Simulation summary

- Sb₂Se₂Te in R3m, under uniaxial strain of +1.2% in the [1-100] direction: LC-ωPBE calculated E_g (direct) 4.419 eV
- AuKC₂ in P4/mmm: evGW@r2SCAN calculated E_g (direct) 4.355 eV